Sn3Cl4Br2 [P-3m1] by SCAN+rVV10 => formation energy -1.03 eV/atom
C11H20N2O3 [P1] by SevenNet-0+D3(BJ) (machine-learned potential) => formation energy -0.38 eV/atom
GaBSb2 [P-4m2] by RPA@r2SCAN => formation energy 0.16 eV/atom
TaHfW2 [Fm-3m] by DFT-r2SCAN => formation energy 0.07 eV/atom
SrMgGa4 [P6/mmm] by DFT (LDA) (remark: doubtful: it includes the strain energy of another functional's geometry) => formation energy -0.35 eV/atom
Ge3Se2Te [P2/m] by DFT-PBEsol => formation energy -0.17 eV/atom
Ti6HfAl [P-6m2] by DFT-r2SCAN => formation energy -0.08 eV/atom
Pt4Co4Ge [I4/mmm] by SevenNet-0 (machine-learned potential) => formation energy -0.11 eV/atom
Pb3Se4 [Pbam] by DFT-PBEsol (remark: doubtful: it relaxed to a cell whose proportions differ from the given one's by over 8%) => formation energy -0.32 eV/atom
HfPdNiAl [F-43m] by RPA@r2SCAN => formation energy -0.68 eV/atom
Lu4Sc2IrO12 [P1] by DFT-r2SCAN => formation energy -3.22 eV/atom
Y3IrCuNiAl3 [P-62m] by SOGGA => formation energy -0.61 eV/atom
ScZr2Rh4Zn [R-3m] by PET-MAD-S 1.6 (machine-learned potential) => formation energy -0.91 eV/atom
Sr2Pt3LiSb4 [P-4m2] by PET-OMat-S (machine-learned potential) => formation energy -0.80 eV/atom
NbRu4Al [F-43m] by RPA@r2SCAN => formation energy 0.02 eV/atom
NbW5Mo2 [P4/mmm] by DFT-HSE06 (remark: doubtful: it includes the strain energy of another functional's geometry) => formation energy -0.04 eV/atom
TaRh [Pmma] by PET-OMat-S (machine-learned potential) => formation energy -0.46 eV/atom
Hg2Sn2AsSb3 [Cm] by DFT-r2SCAN => formation energy 0.03 eV/atom
WO3 [P4/nmm] by DFT-r2SCAN => formation energy -2.30 eV/atom; vs measured: WO3 (monoclinic, P21/c): formation enthalpy = -2.184 eV/atom (298 K)
Mg3Hg4Se7 [R3m], 29% unlike-species pairs, R3m ordering by OFR2 (remark: doubtful: it includes the strain energy of another functional's geometry) => formation energy -0.68 eV/atom
Mg3Cu2O5 [Immm] by DFT-PBEsol => formation energy -1.68 eV/atom
GaInO3 [P2/m] by GAM => formation energy -1.40 eV/atom
Co5Ni3Pd2 [Amm2] by DFT-PBEsol => formation energy 0.06 eV/atom
Ta3Mo4 [R3m] by DFT (LDA) (remark: doubtful: it includes the strain energy of another functional's geometry) => formation energy -0.13 eV/atom
Os2Rh5Cu [I4/mmm] by DFT-PBEsol => formation energy 0.18 eV/atom
SbAlBP3 [Imm2] by DFT-PBEsol => formation energy 0.02 eV/atom
Cs2Ba2AsSb [P4mm] by DFT-r2SCAN => formation energy -0.96 eV/atom
YNiAg [Pmma] by DFT (LDA) (remark: doubtful: it includes the strain energy of another functional's geometry) => formation energy -0.31 eV/atom
Sr2Bi2O7 [Imma] by DFT-PBEsol => formation energy -1.81 eV/atom
VSi4 [Im-3m] by DFT-r2SCAN => formation energy 0.09 eV/atom
TaMoCN [P3m1] by DFT-PBEsol => formation energy -0.57 eV/atom
IrCo2NiGa4 [R-3m] by DFT-PBEsol => formation energy -0.35 eV/atom